First-principles data

Mn2CuAs2O8(001) surface (space group P-1, triclinic), film thickness 12.3 Å
functional: HSE12
largest spin moment on one atom: 4.376 μB

LiLa2FeO6 (space group R-3), Cd substituting for Fe, 1 in 4
functional: PBEsol+SOC
remark: not the ground state
largest spin moment on one atom: 2.281 μB
largest orbital moment on one atom, in size: 0.014 μB